Simulation summary

Calculations on a two-dimensional (2D) nanosheet of HfZrS₂Te₂ with HISS yield an electron affinity of 5.00 eV.
Calculations on CsCl-type DyCd(110) (slab thickness = 10.5 Å) with DFT (PBEsol) yield a WF of 3.36 eV.
Calculations on a neutral Co monovacancy (6-fold site) in FeCo₂ in R3m, #160 (24-atom cell, Fe-rich growth conditions) with GAM (remark: doubtful: it includes the strain energy of another functional's geometry) yield an energy of formation of 0.31 eV.
With hybrid DFT (HSE06), we obtain for RhPd3 in Pm-3m an average DOS within approximately ±0.4 eV of the Fermi level of 1.053 states/eV per atom.
Calculations on Ta₂Mo(110) in I4/mmm, #139 (slab thickness = 11.3 Å) with SevenNet-l3i5 (machine-learned potential) yield a surface energy γ of 2.10 J/m^2.
Calculations on a neutral Ni monovacancy (12-fold site) in Ni₆In₂N in P4/mmm, #123 (36-atom simulation cell) with r2SCAN+rVV10 yield an average DOS within approximately ±0.4 eV of the Fermi level of 0.682 states/eV per atom.
Calculations on ScSbSe2S in Pm with BEEF-vdW yield a ΔE_f of -1.02 eV atom⁻¹.
Calculations on a neutral Ru monovacancy in RuCoAl in F4̄3m, #216 (24-atom simulation cell) with HSE12s yield an average DOS within approximately ±0.4 eV of the Fermi level of 0.337 states/eV per atom, an electron spin polarization in an energy window around E_F of -15.11 %, a total spin magnetic moment of the cell of 23.55 μB and a maximum atom-resolved spin moment of 2.578 μB.